First-principles data

crystal  symmetry  case  method  remark  result  observed
weberite-type La3TaO7  Cmcm  gap: own  r²SCAN, with independent particles  -  highest principal long-wave refractive index 2.15; energy of the single oscillator that stands for its dispersion 8.0 eV  -
monoclinic Cu2MgIn2S5  No. 8  -  r²SCAN+rVV10  -  largest acousto-optic figure of merit for longitudinal sound 25.40 10⁻¹⁵ s³/kg; largest Brillouin figure n⁷p²/ρv 721.3 10⁻⁹ m² s/kg; change of the mean refractive index with pressure -13.69 10⁻³ per GPa; largest stress-optic coefficient 32.14 per TPa  -
tetragonal dimanganese antimonide  -  -  DFT-r2SCAN  the magnetic order is undecided  largest atomic moment 4.25 μB; magnetisation 0.18 T; size of the spin polarisation at Fermi level 49 %; lead of parallel spins over the best other order -71 meV per magnetic atom  ordered moment = 3.9 μB (for Mn, site II, neutron diffraction), saturation magnetisation = 0.29 T (293 K)
TlSc4S3  P63/mmc  -  DFT-r2SCAN  -  formation energy -1.69 eV per atom  -
rhombohedral Sb2TeSe2  No. 160  -  r²SCAN+rVV10  -  density 6.05 g/cm³; energy above competing phases 9 meV/atom; cohesive energy 2.93 eV/atom  -
TaSiAs  P4/nmm  (001) surface  DFT-r2SCAN  -  work function 5.21 eV  -
orthorhombic Sc2Pd2Tl  No. 65  -  DFT-r2SCAN  -  computed band gap 0.00 eV  -
Mn6Ga2C  P4/mmm  -  r²SCAN, quasi-harmonic to first order  -  mean linear thermal expansion at 300 K by r2SCAN 11.64 10⁻⁶/K; mean linear thermal expansion from 300 to 1000 K by r2SCAN 12.5 10⁻⁶/K; mean Grüneisen parameter at 300 K by r2SCAN 1.19; thermal pressure coefficient at 300 K by r2SCAN 3.34 MPa/K  -